Simulation summary

compound & symmetry & method & remark & result \\
\hline
Zr6RhBi & Pm-3 & r2SCAN & - & intensity reflection coefficient at 450 nm 57 %; intensity reflection coefficient at 550 nm 65 %; intensity reflection coefficient at 633 nm 71 %; intensity reflection coefficient at 650 nm 70 % \\
Y8GeBi3Te4 & R-3m & r2SCAN+rVV10 & - & principal EFG component V$_{zz}$ at the Ge site 0.95 ×10²¹ V/m²; Ge-site field-gradient asymmetry parameter 0.00; absolute value of eQV_zz/h at the germanium nucleus 4.50 MHz; position of the highest-frequency peak in the germanium NQR spectrum 0.750 MHz; principal EFG component V$_{zz}$ at the Bi site 3.79 ×10²¹ V/m²; Bi-site field-gradient asymmetry parameter 0.02 \\
HfIr2Si2 & I4/mmm & r2SCAN & - & C$_{abs}$/V of a small sphere in water (400–700 nm) 17 μm²/μm³; C$_{abs}$/V of a small sphere in water (700–1350 nm) 5.4 μm²/μm³ \\
Er2ZnS4 & Pnma & r2SCAN & - & nearest-neighbour bond length d(Zn–S) 2.28 Å; nearest-neighbour bond length d(Er–S) 2.69 Å \\
C$_{15}$H$_{12}$O$_{2}$S & P$\bar{1}$ & r2SCAN+rVV10 & - & nearest-neighbour bond length d(C–H) 1.08 Å; minimum C–C interatomic distance 1.37 Å; nearest-neighbour bond length d(C–O) 1.37 Å; nearest-neighbour bond length d(O–S) 1.50 Å \\
Fr2AgCoF6 & Immm & r2SCAN+U & - & ΔE$_{f}$ -2.4 eV per atom \\
Ge2 Ru2 Sm1 & I4/mmm & r2SCAN & - & interband imaginary permittivity ε″ at 3 eV 9.3; interband imaginary permittivity ε″ at 5 eV 8.7 \\
Fe1 Ir2 & P$\bar{3}$m1 & r2SCAN & metallic, and in good metals electrons carry most of the heat & bulk-to-shear modulus ratio 2.03; P-wave velocity V$_{P}$ 5.14 km/s; transverse acoustic velocity 2.80 km/s; average speed of sound 3.12 km/s; Debye temperature 389 K; κ$_{L}$,min 1.0 W/m-K \\
C$_{8}$H$_{18}$Cl$_{6}$N$_{10}$P$_{6}$ & P$\bar{1}$ & HSE06 & - & calculated E$_{g}$ 5.0 eV \\
Bi1 Ge2 Rh5 Y2 & P4/mbm & r2SCAN & - & bare intraband plasma frequency ħω_p 3.58 eV; lowest principal unscreened plasma frequency 2.27 eV; lowest plasmon excitation energy 17.80 eV; absorptance averaged over the solar spectrum in the opaque limit 46 %; visible transmittance T$_{vis}$ at a film thickness of 10 nm 28 %; width of the hyperbolic frequency range 0.00 eV \\
Ba1 Bi2 Ca1 Hg1 & Cmc2$_{1}$ & r2SCAN+rVV10 & - & mean Bader effective charge Q$_{B}$ of Ba 1.29 e; mean Bader effective charge Q$_{B}$ of Ca 1.39 e; mean Bader effective charge Q$_{B}$ of Hg -0.46 e; mean Bader effective charge Q$_{B}$ of Bi -1.11 e \\
C$_{14}$H$_{18}$Cl$_{2}$N$_{2}$Pt & P2$_{1}$/c & r2SCAN+rVV10 & - & mean Bader effective charge Q$_{B}$ of N -1.28 e; mean Bader effective charge Q$_{B}$ of H 0.06 e; mean Bader effective charge Q$_{B}$ of Pt 0.69 e; mean Bader effective charge Q$_{B}$ of C 0.13 e; mean Bader effective charge Q$_{B}$ of Cl -0.54 e \\